Simulation summary

## ZrTiTe4 (C2/m, monoclinic), external pressure of 3 GPa
rVV10 results
lowest optical phonon at the zone centre (negative if imaginary): 71.68 cm⁻¹